Calculated properties

Compound & Symmetry & Case & Functional & Remark & Result \\
\hline
180° DW parallel to (11-20) in R3c LiNb0.750Ta0.250O3 & - & the Y wall, one random arrangement of 220 sites & r²SCAN+rVV10 & - & d_mean(Li) inside a domain 2.134 Å; d_mean(Nb) inside a domain 2.001 Å; d_mean(Ta) inside a domain 1.995 Å; mean bond distance around Li atoms at the domain wall 2.148 Å; mean bond distance around Nb atoms at the domain wall 1.991 Å; mean bond distance around Ta atoms at the domain wall 1.986 Å \\
Mo & Im-3m, #229 & step kink (step edge ∥ [1-11]) on the (110) surface, stepped and kinked (13 11 -4) surface, not reconstructed, inter-kink distance = 9.0 Å, terrace width = 9.2 Å, at the Mo site coordinated by 11 atoms within 3.25 Å & GGA-PBEsol & - & displacement Δz from the ideal bulk site along the outward normal of the vicinal surface -0.01 Å; mean bond strain with respect to the bulk crystal -0.8 %; centroid of the occupied d-projected DOS with respect to E_F -2.49 eV \\
rutile GeO2 & P42/mnm & C migration by the interstitial mechanism, path: the lowest for long-range travel along one line, charge +4 & GGA-PBEsol & not checked against measurements & activation energy for migration 1.19 eV; activation volume for migration (positive when the barrier increases with pressure) 0.4 Å^3; slope of migration energy vs. tensile biaxial strain in the (001) plane 145 meV/%; min. dE_m/dε over orientations (uniaxial stress ∥ [100], tensile ε > 0) 1 meV/%; highest change in migration barrier per unit tensile strain over all orientations, uniaxial stress along [100] 71 meV/% \\
C5H5 adsorbate layer on the ruthenium (10-11) surface & - & 1.59 nm² surface supercell & optB88-vdW//rev-vdW-DF2 & not checked against measurements; at best metastable in rev-vdW-DF2; a forced packing, past saturation & integral formation energy per adsorbate at 5.0 nm⁻², CH4(g)/H2(g) references 5.33 eV \\
zero-bias MIM junction of FE Hf0.5Zr0.5O2(111) (Pca2_1) with Ru(0001) on both sides & - & 6 cation planes thick, ordered alloy, hcp Ru strained to fit the film, abrupt single-domain model, polarization counted from cubic fluorite, with W in place of all the outermost cations and 1 O added for each outermost cation at its top interface, polarized away from the top interface & TASK on r²SCAN+rVV10 geometries & not checked against measurements; the film became distorted at an interface & Φ_n(top interface) − Φ_n(stoichiometric top interface) 0.02 eV \\
amorphous InGaZnO4 (cooled at 270 K/ps) & - & Zn atom (bonded to 4 O; to 3 O without the defect; 3.68 Å from the defect) at interstitial H (charge -1; as a hydroxyl; nearest metals Zn at 2.4 Å, Ga at 2.4 Å, Ga at 2.8 Å, Ga at 3.4 Å and Ga at 3.6 Å) & HSE06 on r²SCAN geometries & such values missed their lab check; a learned potential made the glass; metals trap two of the electrons, and in HSE06 such forms are almost never as stable as charge +1; includes a lasting rearrangement of the glass & ⁶⁷Zn quadrupole coupling constant (C_Q) 41.6 MHz \\
gaseous CHCHCN & - & - & ωB97M-V//ωB97X-D3(BJ) & not checked against measurements & EA_ad 1.95 eV \\
CCHCHCHC* dissociation to CCHCCHC* + H* at the (111) surface of nickel & - & - & r²SCAN+rVV10//rev-vdW-DF2 & not checked against measurements & energy of reaction with all species adsorbed separately 0.57 eV \\
indium zinc oxide (amorphous, 1 In per 5 Zn) & - & Zn atom (bonded to 4 O and 1 H; to 5 O without the defect; 1.92 Å from the defect) at interstitial H (charge -1; as H on metal; nearest metals Zn at 1.7 Å, Zn at 1.9 Å, In at 2.5 Å, Zn at 2.6 Å and Zn at 2.7 Å) & HSE06 on r²SCAN geometries & such values missed their lab check; a learned potential made the glass; usually not the lowest form at this charge & ⁶⁷Zn quadrupole coupling constant (C_Q) 21.1 MHz \\
diamond cubic Si & - & substitutional Ni (Ni(Si)), charge -1, spin 1/2, about Cs symmetry, nucleus: Si with 1 Ni at 2.27 Å and 3 Si at 2.35 to 2.39 Å, 2.27 Å from the atom with the most spin, mean of 2 alike & r²SCAN on HSE06 geometries & not the lowest state that a search found; the ground state is unsure & local spin population from Voronoi analysis 0.113 electrons \\
the reaction Ta(HI)(NH)I* → Ta(NH)I* + HI* on N-terminated ε-TaN(10-11) & - & - & RPBE//rev-vdW-DF2 & this method puts whole depositions too far uphill & energy of reaction with all species adsorbed separately -0.40 eV \\
the gas-phase reaction GeCl2(OH2) → GeCl2 + H2O & - & - & PBE0-D3(BJ) & not checked against measurements & bond dissociation enthalpy at 298 K 54.7 kJ/mol; entropy of reaction at 298 K and 1 bar 132 J/(mol K) \\